| compound | symmetry | theory | result | measured |
|---|---|---|---|---|
| CsNaGeSi5As6 | P21/m | DFT (r2SCAN) | density 3.48 g/cm³; E_compound − E_competing phases 4 meV/atom; cohesive energy per atom 3.60 eV atom⁻¹ | - |
| Nb5MoTe4 | Cmmm | r²SCAN+rVV10 | density 7.98 g/cm³; E_compound − E_competing phases 74 meV/atom; cohesive energy per atom 5.35 eV atom⁻¹; DOS at E_F 0.46 per eV per atom | - |
| ClHoSe | #59 | rev-vdW-DF2 | density 5.50 g/cm³; E_compound − E_competing phases 9 meV/atom | - |
| Ge | #16 | r²SCAN+rVV10 | density 5.18 g/cm³; cohesive energy per atom 3.90 eV atom⁻¹; DOS at E_F 0.037 per eV per atom | Ge (Fd-3m): cohesive energy 372 kJ/mol (0 K); Ge (diamond cubic, Fd-3m): density 5.323 g/cm³ (293 K) |
| Hf3N8Y5 | #166 | r²SCAN+rVV10 | density 8.60 g/cm³; E_compound − E_competing phases 7 meV/atom; cohesive energy per atom 7.06 eV atom⁻¹; DOS at E_F 0.20 per eV per atom | - |
| C3Pt2V4 | #164 | DFT (r2SCAN) | density 10.66 g/cm³; E_compound − E_competing phases 44 meV/atom; cohesive energy per atom 6.43 eV atom⁻¹; DOS at E_F 0.62 per eV per atom | - |
| Co3Ir2Rh | #189 | DFT (r2SCAN) | density 14.39 g/cm³; cohesive energy per atom 5.64 eV atom⁻¹; DOS at E_F 0.737 per eV per atom | - |
| C15GeSi14 | #8 | r²SCAN+rVV10 | density 3.44 g/cm³; E_compound − E_competing phases 25 meV/atom; cohesive energy per atom 6.52 eV atom⁻¹ | - |
| P7Pd12Y2 | #174 | r²SCAN+rVV10 | density 8.62 g/cm³; cohesive energy per atom 4.88 eV atom⁻¹; DOS at E_F 0.488 per eV per atom | - |
| ZnInAl2AsSe4 | C2 | r²SCAN+rVV10 | density 4.67 g/cm³; E_compound − E_competing phases 38 meV/atom; cohesive energy per atom 3.66 eV atom⁻¹ | - |
| CaCdF6Sr | #44 | DFT (r2SCAN) | density 4.61 g/cm³; E_compound − E_competing phases 17 meV/atom; cohesive energy per atom 4.76 eV atom⁻¹ | - |
| half-Heusler PtSnTh | - | r²SCAN+rVV10 | density 11.68 g/cm³; E_compound − E_competing phases -90 meV/atom; cohesive energy per atom 6.47 eV atom⁻¹ | - |